Computed values

compound  symmetry  system  theory  remark  result
PtNi6Au  P4/mmm  (001) biaxial strain, ε_∥ = -2.25%, ε_⊥ = 0  DFT (PBEsol)  doubtful  E_strain 19.91 meV atom⁻¹
Cs2PdF3Br  Amm2  ε_biax = -0.75% in the (001) plane  SevenNet-0+D3(BJ) (machine-learned potential)  -  E_strain 0.311 meV atom⁻¹; average in-plane stress (tensile positive) -0.254 GPa
C6Cl4S4  P21/c  +2.4% uniaxial strain along [001], other dimensions held  SevenNet-l3i5+D3(BJ) (machine-learned potential)  doubtful: it relaxed to a cell whose proportions differ from the given one's by over 8%  E_strain 0.470 meV atom⁻¹; uniaxial stress (+ tensile, − compressive) 0.307 GPa
Fe6PtPdNi2  P4mm  ε_biax = -1.5% in the (001) plane  MACE-MPA-0 (machine-learned potential)  -  E_strain 1.263 meV atom⁻¹; average in-plane stress (tensile positive) -1.080 GPa
LaMn2GeSi  I4mm  +1% biaxial strain in the (001) plane  DFT (PBEsol)  -  E_strain 1.839 meV atom⁻¹; average in-plane stress (tensile positive) 1.867 GPa
ZnSnCl6  R-3  +1.5% biaxial strain in the (0001) plane  DFT (PBEsol)  -  E_strain 0.957 meV atom⁻¹; average in-plane stress (tensile positive) 0.581 GPa
Nb3B4  Immm  ε_biax = +2.4% in the (010) plane  PET-MAD-S 1.6 (machine-learned potential)  -  E_strain 18.70 meV atom⁻¹; average in-plane stress (tensile positive) 11.75 GPa
zirconium pentatelluride  Cmcm  ε_biax = -3% in the (001) plane  rev-vdW-DF2  -  E_strain 10.76 meV atom⁻¹; average in-plane stress (tensile positive) -1.857 GPa
Ta2TiNb12  I4/m  -2.25% uniaxial strain along [001]  PET-MAD-S 1.6 (machine-learned potential)  -  E_strain 2.005 meV atom⁻¹; uniaxial stress (+ tensile, − compressive) -1.622 GPa
AgCo4  I4/m  ε_biax = -1.5% in the (001) plane  PET-OMat-S (machine-learned potential)  -  E_strain 2.897 meV atom⁻¹; average in-plane stress (tensile positive) -2.568 GPa
Sc3S2  R-3m  ε_biax = -3% in the (10-10) plane  PET-OMAD-S (machine-learned potential)  -  E_strain 16.33 meV atom⁻¹; average in-plane stress (tensile positive) -4.779 GPa
InGa5P2Sb4  P3m1  ε_biax = +0.75% in the (0001) plane  DFT (PBEsol)  -  E_strain 1.009 meV atom⁻¹; average in-plane stress (tensile positive) 0.900 GPa
La2NiGa10  I4/mmm  ε_biax = +3% in the (100) plane  PET-OMAD-S (machine-learned potential)  -  E_strain 5.073 meV atom⁻¹; average in-plane stress (tensile positive) 1.709 GPa
Ta2Ni5Pd5  Pmmm  -3% axial strain along [010] at fixed cross-section  PET-OMat-S (machine-learned potential)  -  E_strain 11.00 meV atom⁻¹; uniaxial stress (+ tensile, − compressive) -8.785 GPa
tetragonal SrTiO3  I4/mcm  -1% biaxial strain in the (001) plane  rigid-ion Morse (force field)  doubtful  E_strain 1.990 meV atom⁻¹; average in-plane stress (tensile positive) -2.683 GPa
Ge3SeTe2  Pmmn  -1.2% [100] uniaxial strain  DFT (r2SCAN)  -  E_strain 1.084 meV atom⁻¹; uniaxial stress (+ tensile, − compressive) -1.022 GPa
Cd3ZnS3Te  P3m1  +1% uniaxial strain along [11-20]  SevenNet-0+D3(BJ) (machine-learned potential)  -  E_strain -0.247 meV atom⁻¹; uniaxial stress (+ tensile, − compressive) 0.113 GPa
SbGaO2Se  P4mm  ε_biax = -1.5% in the (001) plane  PBEsol+D3(BJ)  -  E_strain 5.637 meV atom⁻¹; average in-plane stress (tensile positive) -3.760 GPa
ordered Ba0.25Sr0.75ZrO3  P-42m  ε_biax = +0.5% in the (001) plane  DFT (r2SCAN)  -  E_strain 0.702 meV atom⁻¹; average in-plane stress (tensile positive) 1.492 GPa
CaSb  P6_3/mmc  (0001) biaxial strain, ε_∥ = +4.5%, ε_⊥ = 0  DFT (r2SCAN)  doubtful: the k-mesh, or the interpolation on it, may be too coarse  E_strain 36.79 meV atom⁻¹; average in-plane stress (tensile positive) 3.497 GPa
antifluorite magnesium germanide  Fm-3m  (111) biaxial strain, ε_∥ = +2%, ε_⊥ = 0  vdW-DF2  -  E_strain 5.819 meV atom⁻¹; average in-plane stress (tensile positive) 1.983 GPa
ordered AlP0.8Sb0.2  R3m  +0.75% [0001] uniaxial strain  DFT (r2SCAN)  -  E_strain 0.585 meV atom⁻¹; uniaxial stress (+ tensile, − compressive) 1.112 GPa
Pt2AuCu2Pd3  C2/m  +1.2% [010] uniaxial strain  SevenNet-l3i5 (machine-learned potential)  -  E_strain 0.453 meV atom⁻¹; uniaxial stress (+ tensile, − compressive) 0.821 GPa
MoMn2Al5  I4/mmm  -4.5% axial strain along [100] at fixed cross-section  HSEsol  doubtful  E_strain 20.89 meV atom⁻¹; uniaxial stress (+ tensile, − compressive) -10.45 GPa